Within LAK on r2SCAN geometries, a Zn atom (bonded to 5 O at 1.95 to 2.18 Å) in InGaZnO4 quenched into the amorphous state at 3 K ps⁻¹ (defect-free, quenched sample 8) (remark: such values missed their lab check; a learned potential made the glass) is found to have an electric quadrupole interaction constant C_Q(⁶⁷Zn) of 19.6 MHz.
Within LAK on r2SCAN geometries, a Zn atom (neighbours O at 1.96, 1.97 and 1.98 Å; H at 1.76 Å; nearest metal Zn at 2.76 Å; 1.76 Å from the defect) at an O vacancy holding one H (charge +1; as H on metal; the missing O was bonded to 1 In and 3 Zn; nearest metals Zn at 1.7 Å, In at 2.2 Å, Zn at 2.4 Å, Zn at 2.5 Å and In at 3.3 Å) in amorphous In-Zn-O with In:Zn = 1:1 (remark: such values missed their lab check; a learned potential made the glass) is found to have an electric quadrupole interaction constant C_Q(⁶⁷Zn) of 10.6 MHz and an electric-field-gradient (EFG) asymmetry η of 0.68.
A Zn atom (bonded to 4 O; 2.25 Å from the defect) at an O vacancy (charge +2; the missing O was bonded to 4 Zn; nearest metals Zn at 1.9 Å, Zn at 2.3 Å, Zn at 2.3 Å, Zn at 2.6 Å and Zn at 3.1 Å) in amorphous In-Zn-O with In:Zn = 1:5 was studied in HSE06 on r2SCAN geometries (remark: such values missed their lab check; a learned potential made the glass), where its electric quadrupole interaction constant C_Q(⁶⁷Zn) equals 29.7 MHz.
Within HSE06 on r2SCAN geometries, a Zn atom (bonded to 4 O; 3.89 Å from the defect) (the higher in coupling of 2 such) at interstitial H (charge +1; as a hydroxyl; nearest metals Zn at 2.6 Å, Zn at 2.7 Å, Zn at 2.8 Å, Zn at 3.0 Å and Zn at 3.0 Å) in amorphous Ga-Zn oxide (Ga:Zn = 1:5) (remark: such values missed their lab check; a learned potential made the glass; includes a lasting rearrangement of the glass) is found to have an electric quadrupole interaction constant C_Q(⁶⁷Zn) of 18.0 MHz.
Within r²SCAN, a Zn atom (bonded to 4 O; to 5 O without the defect; 3.99 Å from the defect) at interstitial H (charge -1; as H on metal; nearest metals Zn at 1.9 Å, In at 2.0 Å, In at 2.2 Å, Zn at 3.2 Å and Ga at 3.3 Å) in amorphous In-Ga-Zn-O (In:Ga:Zn = 5:1:6) (remark: such values missed their lab check; a learned potential made the glass; usually not the lowest form at this charge) is found to have an electric quadrupole interaction constant C_Q(⁶⁷Zn) of -22.7 MHz and an electric-field-gradient (EFG) asymmetry η of 0.50.
Within HSE06 on r2SCAN geometries, a Zn atom (with a share of the trapped electrons; neighbours O at 1.98, 2.12 and 2.18 Å; nearest metal Zn at 2.47 Å; 3.6 Å from the defect) at interstitial H (charge -1; as a hydroxyl; nearest metals Ga at 2.5 Å, Ga at 2.6 Å, Ga at 2.6 Å, In at 2.7 Å and Ga at 3.4 Å) in amorphous In-Ga-Zn-O (In:Ga:Zn = 1:2:1) (remark: such values missed their lab check; a learned potential made the glass; metals trap two of the electrons, and in HSE06 such forms are almost never as stable as charge +1; includes a lasting rearrangement of the glass; the sign means little, as η is near 1) is found to have an electric quadrupole interaction constant C_Q(⁶⁷Zn) of 28.6 MHz and an electric-field-gradient (EFG) asymmetry η of 0.92.
A Zn atom (bonded to 4 O; 3.92 Å from the defect) at an O vacancy (charge +2; the missing O was bonded to 2 In and 2 Zn; nearest metals In at 2.0 Å, Zn at 2.4 Å, In at 2.5 Å, Zn at 3.2 Å and Zn at 3.3 Å) in amorphous In-Ga-Zn-O (In:Ga:Zn = 1:1:2) was studied in HSE06 on r2SCAN geometries (remark: such values missed their lab check; a learned potential made the glass; includes a lasting rearrangement of the glass), where its electric quadrupole interaction constant C_Q(⁶⁷Zn) equals -33.9 MHz.
A Zn atom (bonded to 3 O; to 4 O without the defect; 2.25 Å from the defect) at interstitial H (charge -1; as a hydroxyl; nearest metals Zn at 2.2 Å, Zn at 2.3 Å, Zn at 2.4 Å, Zn at 2.6 Å and In at 2.8 Å) in amorphous In-Zn oxide (In:Zn = 1:3) was studied in LAK on r2SCAN geometries (remark: such values missed their lab check; a learned potential made the glass; it may ionize in a larger cell; metals trap two of the electrons, and in HSE06 such forms are almost never as stable as charge +1), where its electric quadrupole interaction constant C_Q(⁶⁷Zn) equals 28.2 MHz.
A Zn atom (bonded to 5 O at 1.91 to 2.27 Å) in amorphous In-Ga-Zn oxide (In:Ga:Zn = 1:3:6) (defect-free, quenched sample 1) was studied in HSE06 on r2SCAN geometries (remark: such values missed their lab check; a learned potential made the glass), where its electric quadrupole interaction constant C_Q(⁶⁷Zn) equals 23.2 MHz.
A Zn atom (bonded to 4 O; 2.66 Å from the defect) at an O vacancy holding one H (charge -1; as H on metal; the missing O was bonded to 2 In and 1 Ga; nearest metals Ga at 1.7 Å, In at 2.1 Å, Zn at 2.7 Å, In at 3.4 Å and Zn at 3.5 Å) in amorphous In-Ga-Zn-O (In:Ga:Zn = 4:2:3) was studied in HSE06 on r2SCAN geometries (remark: such values missed their lab check; a learned potential made the glass; it may ionize in a larger cell; metals trap two of the electrons, and in HSE06 such forms are almost never as stable as charge +1; includes a lasting rearrangement of the glass), where its electric quadrupole interaction constant C_Q(⁶⁷Zn) equals 24.2 MHz.
A Zn atom (bonded to 4 O at 1.94 to 1.99 Å) (the higher in coupling of 2 such) in amorphous In-Ga-Zn-O (In:Ga:Zn = 1:1:4) (defect-free, quenched sample 3) was studied in HSE06 on r2SCAN geometries (remark: such values missed their lab check; a learned potential made the glass), where its electric quadrupole interaction constant C_Q(⁶⁷Zn) equals 15.8 MHz.